formula & case & functional & remark & Ec(minority spin) − Ec(majority spin) [eV] \\
\hline
tantalum-doped R3m InGaZnO4 with a dopant concentration of 3.1×10²¹ cm⁻³ (25% of the zinc sites) & crystal with separate Ga and Zn layers, neutral dopants in a periodic supercell, undoped r2SCAN lattice parameters, Cs site symmetry, without SOC & HSE06 on r²SCAN geometries & not checked against measurements; another form is close in energy, and other methods may prefer it; unreliable, as the coarse k-mesh may polarize the carriers falsely & 0.095 \\
Si (Fd-3m) with Zn on 1.56% of the Si sites (7.7×10²⁰ cm⁻³) & periodic array of neutral dopants, at the undoped r2SCAN lattice, no spin-orbit coupling & HSE06 on r²SCAN geometries & not checked against measurements; unreliable, as the coarse k-mesh may polarize the carriers falsely; its carriers are neither clearly free nor bound & 0.015 \\